Simulation summary

Q: What does harmonic transition-state theory on r2SCAN+rVV10//rev-vdW-DF2 give for SiH2OH* dissociation into SiH2* and OH* on Ru(10-15) (remark: the same calculation in rev-vdW-DF2 missed its lab check on barriers; a bond is so stretched that an adsorbate may be little more than its pieces; the barrier may be far too high, as the path may not begin at the reactant's lowest pose)?
A: The log10 of the forward rate constant in s⁻¹ (200 °C) is 0.3, the log10 of the forward rate constant in s⁻¹ (300 °C) is 2.4 and the log10 of the forward rate constant in s⁻¹ (400 °C) is 3.9.

Q: What does optB88-vdW//PBE0-D3(BJ) give for the gas-phase reaction Al(CH3)2Cl → Al(CH2)Cl + CH4 (remark: the same calculation in ωB97M-V missed its lab check on main-group barriers)?
A: The activation enthalpy at 298 K (one step) is 309.0 kJ/mol.

Task: estimate the binary-encounter-Bethe (BEB) theory on Hartree-Fock orbitals with an ωB97M-V threshold result for gaseous Fe(C2H4)(CO)4 (name: tetracarbonyl(ethylene)iron) (remark: not checked against measurements; its ionization threshold is unsure; Hartree-Fock's electronic state may differ from DFT's).
Answer: peak total electron-impact ionization cross section 17.5 Å² and electron energy at the peak of the ionization cross section 98 eV

Task: estimate the r2SCAN+rVV10 result for toluene adsorbed on bare Cu(111) (not dissociated, surface concentration 1.14E14 cm-2).
Answer: deformation energy of the surface 0.03 eV, deformation energy of the adsorbate 0.02 eV, interaction energy of the deformed adsorbate and surface -0.96 eV and nonlocal dispersion term of the adsorption energy -0.59 eV

Task: estimate the r2SCAN ΔSCF on r2SCAN+rVV10 geometries result for a Ge atom (in GeH3; bonded to 3 H, and to 2 Ni of the surface) of reacted GeH4 (split into GeH3 (on Ni) and H (on Ni)) on bare NiAl(110) surface (at a coverage of 1.08/nm²) (remark: not checked against measurements; a 3p hole stands in for the 3d one; other products may be lower).
Answer: core-level Ge 3d5/2 binding-energy shift (relative to Ge bonded to 4 H in gaseous GeH4, after adding the adsorbate-free surface's work function) -2.56 eV, initial-state part of the Ge 3d5/2 shift (relative to Ge bonded to 4 H in gaseous GeH4, after adding the adsorbate-free surface's work function) 0.92 eV and final-state (screening) part of the Ge 3d5/2 shift (relative to Ge bonded to 4 H in gaseous GeH4, after adding the adsorbate-free surface's work function) -3.48 eV

Task: estimate the PBE0-D3(BJ)//ωB97X-D3(BJ) result for Ru(CO)⁺ formation from gas-phase RuH(CO) (e⁻ + RuH(CO) → Ru(CO)⁺ + H + 2e⁻) (remark: not checked against measurements).
Answer: thermochemical threshold energy at 0 K 10.30 eV

Q: What does harmonic transition-state theory on rev-vdW-DF2 give for breakdown of CC(C)O already adsorbed on molybdenum (321) into CCO* and adsorbed C (remark: this method missed its lab check on barriers)?
A: The log10 of the forward rate constant in s⁻¹ (200 °C) is 3.2, the log10 of the forward rate constant in s⁻¹ (300 °C) is 5.0, the log10 of the forward rate constant in s⁻¹ (400 °C) is 6.3 and the log10 of the backward rate constant in s⁻¹ (300 °C, per site at unit coverages) is 1.9.

Task: estimate the DFT-HSE06 result for Fe_Hf in monoclinic HfO2 (P2_1/c, No. 14) (charge +2, spin 3, about C1 symmetry, nucleus: Fe with 6 O at 1.80 to 2.21 Å, part of the defect and with the most spin) (remark: transition-metal guests' couplings missed their lab check; a lower, rearranged state exists; the orbital term is left out, and may be large).
Answer: isotropic ⁵⁷Fe hyperfine coupling a -9.11 MHz and axial ⁵⁷Fe hyperfine coupling b (A∥ = a + 2b) 2.18 MHz

Q: What does scalar-relativistic r2SCAN give for the F–Os pair (neutral atoms, isolated) (spin-polarized (unrestricted), lowest state found)?
A: The expectation value of S² (0.2 Å apart) is 0.76, the expectation value of S² (0.25 Å apart) is 0.76, the expectation value of S² (0.3 Å apart) is 3.75, the expectation value of S² (0.35 Å apart) is 3.75, the expectation value of S² (0.4 Å apart) is 3.75 and the expectation value of S² (0.45 Å apart) is 3.76.

Q: What does harmonic transition-state theory on rev-vdW-DF2 give for O2* → 2 O* on W(110) (remark: this method missed its lab check on barriers; it probably has a faster way to split; the saddle is mainly another motion than the bond's breaking)?
A: The log10 of the forward rate constant in s⁻¹ (200 °C) is 11.4, the log10 of the forward rate constant in s⁻¹ (300 °C) is 11.6, the log10 of the forward rate constant in s⁻¹ (400 °C) is 11.7, the log10 of the backward rate constant in s⁻¹ (300 °C, per site at unit coverages) is -48.4 and the log10 of the reaction probability per collision from the gas (300 °C) is 0.0.

Q: What does ωB97M-V//ωB97X-D3(BJ) give for the gas-phase dissociative electron attachment e⁻ + MoCp(OH)2 → Mo(OH)2⁻ + Cp (remark: not checked against measurements; a ground state's spin is unsure)?
A: The thermochemical threshold energy at 0 K is 2.76 eV.

Q: What does DFT-PBEsol give for Ba-alloyed RP Sr3Ti2O7 (4 Sr → Ba per 2 f.u.) (lowest arrangement found, stress-free, space group Fmm2) (remark: not checked against measurements)?
A: The lowest zone-center optical phonon (24-atom cell, no LO-TO splitting) is 71 cm-1 and the highest zone-center optical phonon (24-atom cell, no LO-TO splitting) is 780 cm-1.

Q: What does r2SCAN with HSE06 band edges give for Mn at the C position in 4H-SiC (on the 2a site with 4 Si neighbours at a mean 1.89 Å) (remark: less sure for a partly filled d or f shell; the host's gap may be too narrow; this method missed its lab check)?
A: The transition level above valence band (+2/+1) is 1.35 eV, the transition level below conduction band (+2/+1) is 1.79 eV, the transition level above valence band (+1/0) is 2.05 eV, the transition level below conduction band (+1/0) is 1.08 eV, the transition level above valence band (0/-1) is 2.68 eV and the transition level below conduction band (0/-1) is 0.46 eV.

Q: What does RPBE//rev-vdW-DF2 give for the reaction Al(CH3)(Cp)* → Al(Cp)* + CH3* on Al-terminated γ-TiAl(110) (remark: this method puts whole depositions too far uphill)?
A: The reaction energy (each species adsorbed separately) is -0.24 eV.

Q: What does DFT-r2SCAN give for the (V_Si + H_i) complex in Si (charge 0, Cs symmetry, local vibrational mode: the highest of 3, mainly a stretch of Si-H)?
A: The isotope shift of the harmonic wavenumber (D in place of the defect's H) is -607.7 cm-1, the harmonic H/D wavenumber ratio (D in place of the defect's H) is 1.391 and the isotope shift of the harmonic wavenumber (³⁰Si in place of ²⁸Si at a Si 1.49 Å from the defect's H) is -2.3 cm-1.

Q: What does DFT-r2SCAN give for an In atom (bonded to 6 O; 3.95 Å from the defect) at interstitial H (charge -1; as a hydroxyl; nearest metals Ga at 2.5 Å, Ga at 2.6 Å, Zn at 2.6 Å, In at 2.7 Å and Ga at 2.8 Å) in amorphous phase of InGaZnO4 (270 K/ps quench) (remark: not checked against measurements; a learned potential made the glass; it may ionize in a larger cell; metals trap two of the electrons, and in HSE06 such forms are almost never as stable as charge +1; includes a lasting rearrangement of the glass; without the cell's charged background, about 0.2 eV higher per unit of positive charge; with the core hole its sign may differ)?
A: The initial-state In 1s binding-energy shift (relative to its element's mean in the defect-free film) is 0.11 eV and the initial-state In 1s binding-energy shift (relative to the same atom without the defect) is -0.09 eV.

Task: estimate the DFT-PBEsol result for interstitial C at the B20 CoSi(001)/N-terminated TiN(111) interface (interfacial solute density of one atom per 1.15 nm², 6:15 surface cells in coincidence at 0°, TiN side strained by 1.5% and -2.4%) (remark: the same calculation in r2SCAN missed its lab check; an idealized interface, with no sites tried inside the TiN; the interface was relaxed in a higher electronic state).
Answer: Rice-Wang change in the work of separation per solute atom (negative if embrittling) (solute on the TiN fracture surface) -0.77 eV

Task: estimate the DD-PBE0 on HSE06 geometries result for a vacancy of O next to a vacancy of Ti in tetragonal SrTiO3 (I4/mcm) (charge -1, spin 1/2, on the O site with 4 Sr and 2 Ti at a mean 2.49 Å, about C1 symmetry, nucleus: O with 2 Ti at 1.89 to 2.05 Å and 2 Sr at 2.73 Å, 5.04 Å from the atom with the most spin) (remark: this charge is never the stable one; some of the distortion may be the host's own).
Answer: isotropic ¹⁷O hyperfine coupling a -3.37 MHz, axial ¹⁷O hyperfine coupling b (A∥ = a + 2b) -3.64 MHz, quadrupole coupling eQVzz/h of ¹⁷O -1.04 MHz and net spin on the atom (in its Voronoi cell) 0.021 electrons

Task: estimate the DFT-r2SCAN result for cobalt substituted for silicon at the coincidence interface between silicon-terminated CoSi2(111) and nitrogen-terminated WC-structured TaN(0001) (antisite on the Si sublattice at 2.6 Å from the interfacial plane, 0.86 nm² per antisite, 7:12 supercell matching, rotation 10.9°, in-plane strain in TaN of -2.2% and -2.2%) (remark: not checked against measurements; an idealized interface, with no sites tried inside the TaN; a lower structure may exist; the clean interface may be only metastable; the antisite atom relaxes over 1 Å off that site).
Answer: segregation energy from a substitutional site in bulk CoSi2 (negative if bound) -0.11 eV

Task: estimate the B3LYP-D4/C-PCM result for the fourth transition state in the aqueous cleavage of the Si-F bond of Si(OSiH3)3-F (a cluster model of fluorinated SiO2) by water (3 further explicit waters, in pure water, associative path; at this point: Si-F breaks and 2 H transfers).
Answer: Si-F distance (bond to the leaving group) 1.906 Å and magnitude of the imaginary frequency 202 cm-1

Q: What does DFT-r2SCAN give for an O atom (bonded to 2 Ga and 1 Zn; 3.35 Å from the defect) at interstitial H (charge -1; as H on metal; nearest metals Zn at 1.6 Å, Zn at 1.8 Å, Zn at 2.8 Å, Zn at 3.2 Å and Ga at 3.3 Å) in amorphous Ga-Zn oxide (Ga:Zn = 1:2) (remark: not checked against measurements; a learned potential made the glass; usually not the lowest form at this charge; includes a lasting rearrangement of the glass; without the cell's charged background, about 0.2 eV higher per unit of positive charge; with the core hole its sign may differ)?
A: The initial-state O 1s binding-energy shift (relative to its element's mean in the defect-free film) is -0.26 eV and the initial-state O 1s binding-energy shift (relative to the same atom without the defect) is 0.00 eV.

Q: What does scalar-relativistic r2SCAN give for the K–Se pair (neutral atoms, isolated) (lowest-energy state found, zero impact parameter, as a function of c.m. collision energy) (remark: not checked against measurements)?
A: The distance of closest approach (at 1000 eV) is 0.532 Å and the distance of closest approach (at 3000 eV) is 0.3602 Å.

Task: estimate the DFT-HSE06 result for C on O's site next to Ga on Si's site in alpha-quartz SiO2 (P3221) (charge 0, spin 1/2, about C1 symmetry, nucleus: O with 1 Si at 1.60 Å and 1 Ga at 1.77 Å, 3.08 Å from the atom with the most spin).
Answer: isotropic ¹⁷O hyperfine coupling a -3.40 MHz, axial ¹⁷O hyperfine coupling b (A∥ = a + 2b) -1.70 MHz, quadrupole coupling eQVzz/h of ¹⁷O -4.61 MHz, field-gradient asymmetry η 0.71, net spin on the atom (in its Voronoi cell) 0.009 electrons and net p spin on the atom (in its PAW sphere) 0.007 electrons

Q: What does HISS give for an O vacancy near the SiO2/Si3N4 interface (a-SiO2 side, 0.4 Å from interface 1, site with 2 Si nearest neighbors) (remark: one site in one model; not converged with the cell's size; the same calculation in HSE06 missed its lab check)?
A: The effective correlation energy U (charge +1) is -0.54 eV.

Task: estimate the transition-state theory on rev-vdW-DF2//r2SCAN+rVV10 result for the reaction O-H* + HfCp2Me2 → O-Hf(C5H5)2Me* + CH4 (HfCp2Me2 = bis(cyclopentadienyl)dimethylhafnium) on hydroxylated monoclinic ZrO2(-111) with 4.5 bridging OH nm⁻² (1.33 nm² surface unit cell, gas-phase pressure of 10 Pa) (remark: this method missed its lab check on sticking probabilities).
Answer: log10 of the reverse rate constant in s⁻¹ (250 °C) -7.3 and log10 of the reaction probability per collision (250 °C) -2.1

Task: estimate the PBEsol ΔSCF on r2SCAN+rVV10 geometries result for an O atom (in C3H5O; bonded to C, and to Si of the surface; accepting an H bond from O) of reacted EtCOOH (split into C3H5O (on Ni and Si) and OH (on Si)) on clean NiSi(010) (Pnma setting, b the shortest axis) (at a coverage of 0.89/nm²) (remark: its lab check passed, but had no case like this; the thin slab distorts; the surface is metastable, as it has a lower form; other products may be lower).
Answer: core-level O 1s binding energy (from the Fermi level, calibrated to one measured line) 531.57 eV

Q: What does r2SCAN+rVV10 give for the band of the bend of OH bonded to two Al (the higher in wavenumber of 2 such; 4 modes per cell) at the reacting site before the step O-H* + Hf(OMe)4 → O-Hf(OMe)3* + MeOH on OH-terminated α-Al2O3(0001) with 15.3 bridging OH nm⁻² (in-plane cell area of 1.4 nm²) (remark: not checked against measurements)?
A: The infrared intensity (per cell, field normal to the surface) is 36 km/mol.

Task: estimate the r2SCAN+rVV10 result for an MFM capacitor at V = 0 (film: Pca21 HfO2 (001), both electrodes: W (110)) (4 cation planes thick, bcc W strained to fit the film, abrupt single-domain model, polarization counted from cubic fluorite, planes counted from the interface that the polarization points away from) (remark: not checked against measurements).
Answer: density of states at the Fermi level in cation plane 1 0.10 per eV per cation, density of states at the Fermi level in cation plane 2 0.0058 per eV per cation, density of states at the Fermi level in cation plane 3 0.0093 per eV per cation and density of states at the Fermi level in cation plane 4 0.26 per eV per cation

Q: What does scalar-relativistic CCSD(T) give for the Be–N pair (neutral atoms, isolated) (lowest state found, referenced to the free atoms) (remark: not checked against measurements)?
A: The interaction energy (0.05 Å apart) is 5948.0 eV, the interaction energy (0.07 Å apart) is 3830.7 eV, the interaction energy (0.1 Å apart) is 2329.9 eV, the interaction energy (0.125 Å apart) is 1668.1 eV, the interaction energy (0.15 Å apart) is 1244.4 eV and the interaction energy (0.2 Å apart) is 743.3 eV.

Task: estimate the scalar-relativistic MP2 result for the Rb–Mo pair (neutral atoms, isolated) (lowest-energy state found, zero impact parameter, as a function of c.m. collision energy) (remark: not checked against measurements).
Answer: distance of closest approach (at 10 eV) 1.743 Å, distance of closest approach (at 30 eV) 1.461 Å, distance of closest approach (at 100 eV) 1.162 Å, distance of closest approach (at 300 eV) 0.907 Å, distance of closest approach (at 1000 eV) 0.646 Å and distance of closest approach (at 3000 eV) 0.463 Å

Task: estimate the HSE06-D3(BJ)//r2SCAN+rVV10 result for the etch step (*Ge)SiHF2 + HF(g) → *GeH + SiHF3(g) (HF breaking the last Si-Ge back bond) on H-Ge(111) surface with each top Ge atom singly terminated (simulation cell of 1.25 nm²) (remark: its k-points omit Γ, so the gap may be too wide).
Answer: lowest unoccupied level of the slab (after the step, with any gaseous product gone, relative to vacuum) -3.05 eV

Task: estimate the transition-state theory on r2SCAN+rVV10 result for the reaction Ru(tmm)(CO)3 → Ru(tmm)(CO)2* + CO (Ru(tmm)(CO)3 = tricarbonyl(trimethylenemethane)ruthenium) at a full inhibitor layer of (dimethylamino)trimethylsilane (bound by SiMe3(NMe2) + H* → SiC3H9* + C2H7N; 2.8 per nm²) on OH-covered Cu2O(100) (5.6 bridging OH per nm²), a model for native Cu oxide (1.43 nm² surface unit cell, gas-phase pressure of 10 Pa) (remark: not checked against measurements; from a constrained structure, not a true saddle; the final products' energy is unknown; with estimated vibrations).
Answer: log10 of the net rate per site in s⁻¹, ignoring competing reactions (150 °C) -41.8, log10 of the net rate per site in s⁻¹, ignoring competing reactions (250 °C) -34.1 and log10 of the net rate per site in s⁻¹, ignoring competing reactions (350 °C) -28.8